Simulation summary

- elementary step CN* -> C* + N* on the Ru(0001) surface: r2SCAN+rVV10//rev-vdW-DF2 (remark: not checked against measurements) reaction energy with each species adsorbed separately -1.06 eV
- clean Mo(110) surface, reaction C3H9Si* + H2 → C3H10Si + H* at a full inhibitor layer of chlorotrimethylsilane (bound by SiMe3Cl → SiC3H9* + Cl*; 2.0 per nm²), A = 1.54 nm² per cell: r2SCAN+rVV10 (remark: this method missed its lab check on layers' densities and losses) net reaction energy with reactants and products at infinite separation 0.48 eV
- amorphous SiO₂ with 4.1 OH per 100 Å² of surface, reaction [C4H10O2Si]H* + MoCl5 → [C4H10O2Si]MoCl4* + HCl at a full inhibitor layer of butyltrihydroxysilane (bound by Si(nBu)(OH)3 + H* → SiC4H11O2* + H2O; 2.8 per nm²), less one molecule per cell,, A = 1.45 nm² per cell: HSE06-D3(BJ)//r2SCAN+rVV10 (remark: not checked against measurements; one patch of a glass that a learned potential made; the separated products may be too high; the slab has a lower form) net reaction energy with reactants and products at infinite separation -0.47 eV